Crystal & Space group & System & Theory & Remark & Nearest-neighbour In–Se distance, charge state 0 [angstrom] & In off-site displacement, q = 0 [angstrom] & Nearest-neighbour In–Se distance, charge state -2 [angstrom] & In off-site displacement, q = -2 [angstrom] \\
\hline
As$_{2}$Se$_{3}$ (arsenic selenide) & C2/m & In dopant on an As site, at the 4i position with 6 Se nearest neighbours at 2.68 Å on average & DD-RSH-CAM & this charge state isn't settled & 2.69 & 0.05 & 2.72 & 0.21 \\